Calculated properties

Formula; Symmetry; System; Method; Remark; Work function φ [eV]
Au₂Mg₄Ca (001); P4₂/mnm, tetragonal; 4.4 Å thick film; DFT (PBEsol); doubtful; 3.56
Pt₂Ca₅ (001); C2/c, monoclinic; 7.5 Å thick film; DFT (r2SCAN); -; 2.81
Ga₃CrTi₄ (100); I4/mmm, tetragonal; 4.3 Å thick film; hybrid DFT (HSE06); -; 4.28
niobium gallium carbide MAX phase (112̄0); -; 6.2 Å thick film; hybrid DFT (HSE06); -; 3.47
NiNbSi₂ (100); P4/nmm, tetragonal; 3.5 Å thick film; TM; -; 4.66
SnLu₂Cl₂; P3̄m1, trigonal; ultrathin sheet, 1-layer-thick film; DFT (r2SCAN); -; 3.45
VW2Si6; Immm; (010) surface, 3.9 Å film; DFT (PBEsol); -; 4.43
Sn₂V (0001); P6₂22, hexagonal; 7.3 Å thick film; DFT (PBEsol); -; 4.29
BaZn2Si2; I4/mmm; (100) surface, 8.9 Å film; DFT (r2SCAN); -; 3.12
La₃Si₂C₂ (100); I4/mmm, tetragonal; 3.8 Å thick film; DFT (LDA); -; 2.45
YZn2Ga; P63/mmc; (10-10) surface, 11.1 Å film; DFT (r2SCAN); -; 3.11
Ru2GeSn; P4/mmm; (110) surface, 8.7 Å film; v2-sregTM; -; 4.69
MoZn3; P63/mmc; (0001) surface, 4.4 Å film; DFT (r2SCAN); doubtful; 4.44
Sn₄SbP₂ (112̄0); R3̄m, rhombohedral; 10.2 Å thick film; hybrid DFT (HSE06); -; 4.30
FeTaZr₂; -; (110)-oriented slab, around 9 angstroms thick, outermost iron swapped out for cobalt; DFT (PBEsol); -; 3.93
GaSc₄GeC₂ (112̄0); P6̄m2, hexagonal; 8.2 Å thick film; DFT (r2SCAN); -; 2.93
Al₂CuNi (110); Fm3̄m, cubic; 10.3 Å thick film; HISS; doubtful; 4.79
CoFe₃ (100); P4/nmm, tetragonal; 8.4 Å thick film; EV93; -; 3.38
NbHfN₂ (010); Pbcm, orthorhombic; 10.5 Å thick film; HISS+SOC; -; 3.49
PbCa₃H₂ (110); Cmcm, orthorhombic; 6.9 Å thick film; HSEsol; doubtful; 2.73
TiAlSiN (101̄0); P6₃mc, hexagonal; 12.3 Å thick film; SOGGA; doubtful: a label or description may not fit the structure that was computed; 3.72
Al₂GaAuLa; -; (100)-oriented slab, approximately 9 Å in thickness, {100}-oriented with respect to the parent tetragonal axes; BEEF-vdW; -; 4.19
Zn₃Y; -; (001)-oriented slab, around 10 angstroms thick, outermost zinc swapped out for mercury; hybrid DFT (HSE06); -; 3.62
TaZr₂Ge₂ (100); P4/mbm, tetragonal; 10.4 Å thick film; hybrid DFT (HSE06); -; 3.78
TiCoAl; P-62m; (10-10) surface, 8.0 Å film; DFT (r2SCAN); -; 4.35
CoRu₄Hf₅ (110); P4/mmm, tetragonal; 9.1 Å thick film; DFT (PBEsol); -; 4.41
NiPdTaTe₃; P2₁/m, monoclinic; ultrathin sheet, 2L; HSE06+D3(BJ); -; 4.78
Co₂CaBP (100); I4mm, tetragonal; 5.4 Å thick film; v2-sregTM; -; 4.09
Pd3AuZn; C2/c; (001) surface, 9.0 Å film; BLYP; -; 4.76
WPt2; Cmcm; (001) surface, 6.8 Å film; WC; -; 5.36
NiLaO₃ (010); C2/c, monoclinic; 10.9 Å thick film; DFT (PBEsol); -; 5.53
TiV6Mo5; Cmmm; (010) surface, 19.4 Å film; r2SCAN+SOC; -; 4.73